Q: What does HSE06 hybrid DFT give for the (100) facet of K$_{2}$CuVSe$_{4}$ (Fddd, orthorhombic) (d$_{slab}$ = 6.9 Å) (remark: doubtful: the run may have ended in a false, metastable or unconverged electronic or spin state)?
A: The net magnetization is 0.10 μB/atom.

Q: What does HSE06 hybrid DFT give for the (11$\bar{2}$0) facet of CoPdNi$_{4}$ (P3m1, trigonal) (d$_{slab}$ = 3.8 Å) (remark: doubtful: the run may have ended in a false, metastable or unconverged electronic or spin state)?
A: The net magnetization is 1.07 μB/atom.

Task: estimate the r2SCAN meta-GGA result for a (101) thin film of FeAu$_{4}$ (~8 Å thick ({551} of the parent cubic lattice), outermost Au replaced by Hg).
Answer: net magnetization 0.65 μB/atom

Q: What does DFT (PBEsol) give for the (100) surface of GdTe2 (P4/nmm) (8.8 Å film)?
A: The net magnetization is 2.33 μB/atom.

Task: estimate the SCAN result for H$_{4}$MnSOCl$_{2}$ (C2, monoclinic).
Answer: net magnetization 0.56 μB/atom

Q: What does r2SCAN meta-GGA give for Cr$_{3}$Fe$_{3}$GeAs$_{2}$ (P$\bar{6}$2m, hexagonal) (remark: doubtful: it relaxed to a cell whose proportions differ from the given one's by over 8%)?
A: The net magnetization is 1.83 μB/atom.

Task: estimate the SCAN+rVV10 result for KTmS$_{2}$ (R$\bar{3}$m, rhombohedral).
Answer: net magnetization 0.50 μB/atom

Q: What does DFT (PBEsol) give for the (001) facet of CrIrCo$_{2}$ (Cmcm, orthorhombic) (d$_{slab}$ = 8.0 Å) (remark: doubtful)?
A: The net magnetization is 0.27 μB/atom.

Task: estimate the LDA+U result for Au$_{2}$FeCoF$_{12}$ (P$\bar{1}$, triclinic).
Answer: net magnetization 0.56 μB/atom

Task: estimate the DFT (PBEsol) result for the (100) surface of TiCrN (P4/nmm) (7.3 Å film) (remark: doubtful).
Answer: net magnetization 0.19 μB/atom

Task: estimate the LDA+SOC result for Co$_{3}$Pd (I4/mmm, tetragonal).
Answer: net magnetization 1.34 μB/atom

Task: estimate the DFT (PBEsol) result for the (10-11) surface of Ti2Cr2C3 (R-3m) (7.6 Å film).
Answer: net magnetization 0.17 μB/atom

Q: What does DFT (PBEsol) give for the (11$\bar{2}$0) facet of KPrTe$_{2}$ (R$\bar{3}$m, rhombohedral) (d$_{slab}$ = 4.6 Å)?
A: The net magnetization is 0.50 μB/atom.

Q: What does r2SCAN meta-GGA give for a (010) thin film of V$_{3}$WRu$_{2}$ (~13 Å thick ({110} of the parent cubic lattice), outermost Ru replaced by Fe) (remark: doubtful)?
A: The net magnetization is 0.00 μB/atom.

Task: estimate the r2SCAN+rVV10 result for Pt$_{5}$Ni$_{4}$ (C2/m, monoclinic).
Answer: net magnetization 0.62 μB/atom

Task: estimate the HSE12 result for the (110) facet of Co$_{4}$NiIn$_{5}$ (P4/mmm, tetragonal) (d$_{slab}$ = 4.4 Å).
Answer: net magnetization 0.76 μB/atom

Q: What does DFT-LDA give for Mg$_{13}$Mn (C2/m, monoclinic) (remark: not the ground state)?
A: The net magnetization is 0.21 μB/atom.

Q: What does DFT (PBEsol) give for the (10-10) surface of CoSnF6 (R-3) (4.5 Å film)?
A: The net magnetization is 0.38 μB/atom.

Q: What does vdW-DF-cx give for the (110) surface of RuFeIrSi (F-43m) (8.3 Å film)?
A: The net magnetization is 0.94 μB/atom.

Task: estimate the HSE06 hybrid DFT result for the (100) facet of LiEuO$_{2}$ (Pnma, orthorhombic) (d$_{slab}$ = 5.6 Å).
Answer: net magnetization 1.50 μB/atom

Q: What does r2SCAN meta-GGA give for a freestanding sheet of Mo$_{2}$VSe$_{5}$Te (Cm, monoclinic) (thickness of 2 layers)?
A: The net magnetization is 0.10 μB/atom.

Q: What does r2SCAN meta-GGA give for the (11-20) surface of KRhF6 (R-3m) (11.3 Å film)?
A: The net magnetization is 0.25 μB/atom.

Task: estimate the r2SCAN+rVV10 result for the (001) facet of CrB$_{4}$ (Pnnm, orthorhombic) (d$_{slab}$ = 8.5 Å).
Answer: net magnetization 0.11 μB/atom

Task: estimate the DFT (PBEsol) result for the (001) facet of FeZn$_{2}$ (Cmcm, orthorhombic) (d$_{slab}$ = 6.3 Å).
Answer: net magnetization 0.79 μB/atom